PET-OMat-S (machine-learned potential) run on CePdBi in P63/mmc, on the lattice of CePdSb (remark: without LO-TO splitting) finished: highest Γ-point phonon frequency = 188 cm⁻¹
HSE06 run on rhombohedral nickel lead oxide NiPbO₃ in No. 148 (remark: doubtful: it relaxed to a cell whose proportions differ from the given one's by over 8%; without LO-TO splitting) finished: highest Γ-point phonon frequency = 718 cm⁻¹
GGA-PBEsol run on Mg3HgS2Se2 in R3m (remark: without LO-TO splitting) finished: highest Γ-point phonon frequency = 366 cm⁻¹
GGA-PBEsol run on rhombohedral yttrium indium gallium nitride Y₂In₂GaN₅ in No. 166, (101̄0) plane strained biaxially by -1.5% (remark: without LO-TO splitting) finished: highest Γ-point phonon frequency = 590 cm⁻¹
HSE06+D3(BJ) run on stibnite (Sb₂S₃) in No. 62 (remark: without LO-TO splitting) finished: highest Γ-point phonon frequency = 357 cm⁻¹
Stillinger-Weber (force field) run on rhombohedral Zn₅S₂SeTe₂ in No. 160, uniaxial strain ∥ [11̄00]: +1.5%, transverse dimensions constant (remark: without LO-TO splitting) finished: highest Γ-point phonon frequency = 432 cm⁻¹
GGA-PBEsol run on In2Ga3P2As3 in Imm2 (remark: without LO-TO splitting) finished: highest Γ-point phonon frequency = 341 cm⁻¹
GGA-PBEsol run on monoclinic Rb₄HClBr₂ in No. 10, -2% axial strain in the [001] direction (remark: without LO-TO splitting) finished: highest Γ-point phonon frequency = 453 cm⁻¹
r²SCAN run on monoclinic gold tin bismuth antimonide Au₃Sn₆BiSb₂ in No. 12, +0.75% axial strain in the [001] direction (remark: without LO-TO splitting) finished: highest Γ-point phonon frequency = 123 cm⁻¹
PET-MAD-S 1.6+D3(BJ) (machine-learned potential) run on rhombohedral Sn₃GeSi₆ in No. 160, under +1.12% shear between [0001] and [112̄0] (remark: without LO-TO splitting) finished: highest Γ-point phonon frequency = 469 cm⁻¹
GGA-PBEsol run on orthorhombic intermetallic Mo₅RuAgAl in No. 25 (remark: without LO-TO splitting) finished: highest Γ-point phonon frequency = 354 cm⁻¹
r²SCAN+D4 run on cubic ZnO₂, (110) plane strained biaxially by -0.5% (remark: without LO-TO splitting) finished: highest Γ-point phonon frequency = 889 cm⁻¹
CHGNet 0.3.0 (machine-learned potential) run on orthorhombic Cu₂GeS₃ in No. 44, +2.4% axial strain in the [001] direction (remark: without LO-TO splitting) finished: highest Γ-point phonon frequency = 292 cm⁻¹
MACE-MPA-0 (machine-learned potential) run on TiFeCoSi in F-43m (remark: without LO-TO splitting) finished: highest Γ-point phonon frequency = 346 cm⁻¹
MACE-MPA-0 (machine-learned potential) run on rock-salt ZrN in Fm-3m, -2.4% biaxial strain in the (111) plane, other dimensions held (remark: without LO-TO splitting) finished: highest Γ-point phonon frequency = 463 cm⁻¹
r²SCAN run on trigonal intermetallic Pd₉CdIn₂ in No. 164 (remark: without LO-TO splitting) finished: highest Γ-point phonon frequency = 196 cm⁻¹
r²SCAN run on hexagonal intermetallic VCrIr₃Co₃ in No. 187 (remark: doubtful; without LO-TO splitting) finished: highest Γ-point phonon frequency = 270 cm⁻¹
rev-vdW-DF2 run on HfZrS4 in C2/c (remark: without LO-TO splitting) finished: highest Γ-point phonon frequency = 329 cm⁻¹
PET-MAD-S 1.6 (machine-learned potential) run on rhombohedral intermetallic La₂ZnAl₃ in No. 166, using the Sc₂ZnAl₃ cell parameters (remark: without LO-TO splitting) finished: highest Γ-point phonon frequency = 437 cm⁻¹
MACE-MPA-0 (machine-learned potential) run on C11b Cr₂Al in No. 139, (110) plane strained biaxially by +1.6%, remaining dimensions unchanged (remark: without LO-TO splitting) finished: highest Γ-point phonon frequency = 312 cm⁻¹
r²SCAN run on orthorhombic barium yttrium silver sulfide BaYAgS₃ in No. 63 (remark: without LO-TO splitting) finished: highest Γ-point phonon frequency = 289 cm⁻¹
BLYP run on rhombohedral strontium silver selenide SrAg₂Se₂ in No. 166 (remark: without LO-TO splitting) finished: highest Γ-point phonon frequency = 138 cm⁻¹
PET-OMat-S (machine-learned potential) run on trigonal cesium yttrium scandium sulfide Cs₂YScS₄ in No. 164 (remark: without LO-TO splitting) finished: highest Γ-point phonon frequency = 321 cm⁻¹
r²SCAN run on Mg2CdO3 in P-3m1 (remark: without LO-TO splitting) finished: highest Γ-point phonon frequency = 600 cm⁻¹